Task: estimate the a learned potential, Reuss's bound at 300 K, on a structure that the potential relaxed and DFT didn't result for ZnAlPS (R3m).
Answer: Reuss bulk modulus at 300 K by a learned potential 83.7 GPa

Q: What does revTPSS give for B2 CaHg?
A: The formation energy is -0.58 eV/atom.
Experimentally, it has a formation enthalpy of -114 kJ/mol (298 K, Knudsen effusion mass spectrometry).

Q: What does DFT-r2SCAN give for Mn$_2$Co$_3$Ga (Cmmm)?
A: The formation energy is -0.17 eV/atom.

Task: estimate the r2SCAN+rVV10 result for the (0001) facet of LiGe$_3$SbTe$_5$ (R3m).
Answer: surface energy 0.40 J/m2